1. bare (110)-oriented tungsten surface, Pt atom (in C8H13Pt; bonded to 4 C, and to 4 W of the surface) of reacted Pt(MeCp)Me3 (split into C8H13Pt (on W) and CH3 (on W)), coverage 0.88 per nm²: r2SCAN ΔSCF on r2SCAN+rVV10 geometries (remark: not checked against measurements; other products may be lower; less sure for a transition metal in a compound) core-level Pt 4f7/2 binding-energy shift (relative to Pt bonded to 8 C in gaseous Pt(MeCp)Me3, after adding the adsorbate-free surface's work function) -1.48 eV, initial-state part of the Pt 4f7/2 shift (relative to Pt bonded to 8 C in gaseous Pt(MeCp)Me3, after adding the adsorbate-free surface's work function) 1.42 eV, final-state (screening) part of the Pt 4f7/2 shift (relative to Pt bonded to 8 C in gaseous Pt(MeCp)Me3, after adding the adsorbate-free surface's work function) -2.90 eV
2. Ir(111)-(2×2)-O (θ = 1/4, fcc sites), Pt atom (in C9H15Pt; bonded to 8 C) of the adsorbed product of the step Pt(MeCp)Me3 → C9H15Pt* + H* (Pt(MeCp)Me3 dissociates at a C-H bond of the ring's methyl), coverage 0.98 per nm²: r2SCAN ΔSCF on r2SCAN+rVV10 geometries (remark: not checked against measurements; the product may have lower forms; less sure for a transition metal in a compound) core-level Pt 4f7/2 binding-energy shift (relative to Pt bonded to 8 C in gaseous Pt(MeCp)Me3, after adding the adsorbate-free surface's work function) 0.10 eV, initial-state part of the Pt 4f7/2 shift (relative to Pt bonded to 8 C in gaseous Pt(MeCp)Me3, after adding the adsorbate-free surface's work function) 2.09 eV, final-state (screening) part of the Pt 4f7/2 shift (relative to Pt bonded to 8 C in gaseous Pt(MeCp)Me3, after adding the adsorbate-free surface's work function) -1.99 eV